Calculations on an In atom (bonded to 6 O; 3.15 Å from the defect) at interstitial H (charge -1; as H on metal; nearest metals In at 1.8 Å, Zn at 1.9 Å, Zn at 2.1 Å, Zn at 2.3 Å and In at 3.2 Å) in amorphous InGaZnO4 (cooled at 3 K/ps) with r²SCAN (remark: such values missed their lab check, which had only other elements; a learned potential made the glass; usually not the lowest form at this charge; includes a lasting rearrangement of the glass) yield a ¹¹⁵In quadrupole coupling C_Q (eQV_zz/h) of -167 MHz and an EFG asymmetry parameter η of 0.81.